Formula; Space group; System; Method; Remark; Result
Ca4Ti3O10; I4/mmm; at p = 5 GPa; DFT-r2SCAN; -; average electron effective mass 0.62 mₑ
Mg2AgF5; Cmcm; -; DFT-PBEsol; -; ΔHf -2.8 eV per atom
PdInSn; R3m; -; DFT-r2SCAN; -; volume 22 Å^3/atom
SnGe3Se3Te; Pm; [010], [100] shear strain component = +3.38%; HSE06@PBE; -; computed E_gap 0.8 eV
Hf2W7; P-3m1; -; DFT-HSE06; -; electronic density of states near the Fermi level (within about 0.2 eV) 0.566 states/eV per atom
rubidium tetrafluoroaurate; P4/mmm; at the lattice parameters of CsAuF4; DFT (LDA); -; electronic density of states near the Fermi level (within about 0.2 eV) 0.158 states/eV per atom
Fe14AlSn; Cmmm; (010) in-plane biaxial strain of +1%; DFT-HSE06; -; "electronic density of states near the Fermi level (within about 0.4 eV) 0.353 states/eV per atom; spin polarisation in the vicinity of the Fermi level -47.07 %; maximum local spin moment 2.982 μB"
Ru4IrNi; P3m1; -; DFT (LDA); -; electronic density of states near the Fermi level (within about 0.2 eV) 0.976 states/eV per atom
V6NiP; Pm-3; -; DFT-PBEsol; -; volume 12 Å^3/atom
magnesium hexafluorotitanate; R-3; -; DFT-PBEsol; -; volume 14 Å^3/atom
CoAg6Al; P4/mmm; -; DFT-PBEsol; -; ΔHf 0.1 eV per atom
HfTa2VO8; C222; -; MACE-MPA-0 (machine-learned potential); -; volume 13 Å^3/atom
BaPdBi2; Cmcm; -; WC; doubtful: it includes the strain energy of another functional's geometry; ΔHf -0.7 eV per atom
C3HBrTe3; P21/c; at p = 4 GPa; HSE06+D3; -; computed direct gap Eg,dir 1.455 eV
Co6PdGe4; P3m1; -; vdW-DF2; -; total magnetic moment per atom 0.3 μB per atom
Nb2Ti4Co3; P-3m1; -; DFT-PBEsol; -; volume 14 Å^3/atom
VSn2O6; P42/mnm; at the lattice parameters of MoSn2O6; DFT-PBEsol; -; "photon energy at which the absorption coefficient reaches 10 μm⁻¹ 2.248 eV; optical reflectance for 589 nm light 27.63 %; real refractive index (589 nm) 3.184; imaginary refractive index (589 nm) 0.306; real refractive index (193 nm) 1.914; imaginary refractive index (193 nm) 1.399"
WMoS6; P3m1; -; DFT-PBEsol; -; volume 26 Å^3/atom
Lu2AsTe; P63/mmc; -; TM; -; computed E_gap 0.0 eV
TiVCo4; F-43m; -; DFT-PBEsol; -; total magnetic moment per atom 0.1 μB per atom
Ga2B4As3Sb3; P3m1; -; DFT (LDA); -; computed direct gap Eg,dir 0.181 eV
Y4C3; I-43d; at 3 GPa; mTASK; -; directional harmonic mean hole mass ⟨1/mh*⟩⁻¹ 0.223 mₑ
Ti5Mg2; C2/m; uniaxial [010] strain of +1.5%; DFT-r2SCAN; -; "electronic density of states near the Fermi level (within about 0.2 eV) 1.234 states/eV per atom; strain energy 0.498 meV/atom; uniaxial stress (tension positive) 0.847 GPa"
Co2Au10InSn3; Cm; collinear AFM, moments changing sign from one (110) plane to the next; DFT-PBEsol; -; "electronic density of states near the Fermi level (within about 0.4 eV) 0.606 states/eV per atom; maximum local spin moment 1.128 μB; total energy with respect to the ferromagnetically initialised solution 7.45 meV per Co atom"
InBi2Te4; R3m; R3m-ordered, unlike-pair fraction 30%; GFN1-xTB (tight binding); doubtful: it includes the strain energy of another functional's geometry; total energy minus that of the R-3m configuration in which 40% of pairs are unlike 25.98 meV/atom
Sn4PbCdSe6; C2/m; -; DFT-r2SCAN; -; average of the 6 shortest interatomic distances from the Cd site 2.892 Å
Ta3O8; Pmma; -; DFT (LDA); -; computed E_gap 0.0 eV
FeMoCo16; C2/m; -; DFT-HSE06; doubtful: it includes the strain energy of another functional's geometry; ΔHf -0.1 eV per atom
SrRuFeO6; P-31c; -4.5% biaxial strain in the (0001) plane; DFT-PBEsol; doubtful; volume 12 Å^3/atom
CAl4Cl6O; R3m; at p = 1 GPa; HSE06+D3; -; computed E_gap 3.3 eV
MnCo2Al; Fm-3m; (110) in-plane biaxial strain of +1.6%; DFT-PBEsol; -; computed E_gap 0.0 eV
Mg2La2Sb2P; I4/mmm; -; DFT-r2SCAN; -; volume 28 Å^3/atom